Q: What does PBE give for PbZrO3 [P4mm] (-2.25% biaxial strain in the (001) plane)?
A: The mean electronic relative permittivity is 5.883.
In the lab, unstrained PbZrO3 (Pbam) shows an electronic permittivity of 4.8.

Task: estimate the PBEsol result for orthorhombic titanium orthosilicate (TiSiO4) [Cmmm, No. 65] (remark: doubtful).
Answer: mean electronic relative permittivity 5.744

Q: What does PBE give for orthorhombic InAl3Sb4 [Pmm2, No. 25] (under biaxial strain of -0.75% in the (100) plane) (remark: doubtful)?
A: The mean electronic relative permittivity is 14.25 and the long-wavelength refractive index (mean over directions) is 3.775.

Q: What does LDA give for orthorhombic BaSrHfTiO6 [Pmm2, No. 25] (under biaxial strain of -4.5% in the (001) plane)?
A: The mean electronic relative permittivity is 4.966, the long-wavelength refractive index (mean over directions) is 2.228 and the lowest optical phonon at the zone centre (negative if imaginary) is 34.02 cm⁻¹.